First-principles data

crystal & space group & functional & result & measured \\
\hline
PbSnO4 & P2_12_12, orthorhombic & r2SCAN+rVV10 & mass density 8.51 g cm⁻³; cohesive energy of the solid 4.42 eV/atom & - \\
Mn2Co3Si & P6_3/mmc, hexagonal & r2SCAN meta-GGA & mass density 7.16 g cm⁻³; E_compound − E_competing phases 120 meV per atom; cohesive energy of the solid 4.49 eV/atom; electronic density of states at the Fermi level N(EF) 0.56 per eV per atom & - \\
Sn2SeS & P2_1/m, monoclinic & r2SCAN meta-GGA & mass density 5.44 g cm⁻³; E_compound − E_competing phases 23 meV per atom; cohesive energy of the solid 3.45 eV/atom & - \\
BaW2O6 & Cmcm, orthorhombic & r2SCAN meta-GGA & mass density 7.89 g cm⁻³; E_compound − E_competing phases 42 meV per atom; cohesive energy of the solid 6.47 eV/atom; electronic density of states at the Fermi level N(EF) 0.28 per eV per atom & - \\
DyAgSe2 & I41md & r2SCANh & mass density 7.23 g cm⁻³; E_compound − E_competing phases 33 meV per atom & density 7.29 g/cm³ (tetragonal, AgYbS2 type, X-ray) \\
Hf3GaN & Cmcm & r2SCAN meta-GGA & mass density 12.63 g cm⁻³; E_compound − E_competing phases -48 meV per atom; cohesive energy of the solid 6.53 eV/atom; electronic density of states at the Fermi level N(EF) 0.47 per eV per atom & - \\
Y3ScO6 & R-3, rhombohedral & r2SCAN meta-GGA & mass density 4.80 g cm⁻³; E_compound − E_competing phases -5 meV per atom; cohesive energy of the solid 7.22 eV/atom & - \\
Sc2MoO6 & P4_2/mnm, tetragonal & r2SCAN+U & mass density 4.45 g cm⁻³; E_compound − E_competing phases 44 meV per atom & - \\
Sr3Zr2O7 & Cmcm, orthorhombic & r2SCAN meta-GGA & mass density 5.21 g cm⁻³; E_compound − E_competing phases 12 meV per atom; cohesive energy of the solid 6.53 eV/atom & - \\
SnSi3 & Pm-3m, cubic & r2SCAN meta-GGA & mass density 4.63 g cm⁻³; E_compound − E_competing phases 845 meV per atom; cohesive energy of the solid 3.47 eV/atom; electronic density of states at the Fermi level N(EF) 0.39 per eV per atom & - \\
Tb3Au3Ga8 & Immm, orthorhombic & r2SCAN meta-GGA & mass density 10.31 g cm⁻³; E_compound − E_competing phases 39 meV per atom; electronic density of states at the Fermi level N(EF) 0.23 per eV per atom & - \\
antiperovskite Sr3SnO & Pm-3m, cubic & r2SCAN meta-GGA & mass density 4.84 g cm⁻³; E_compound − E_competing phases -56 meV per atom; cohesive energy of the solid 3.99 eV/atom & density 4.78 g/cm³ (perovskite type) \\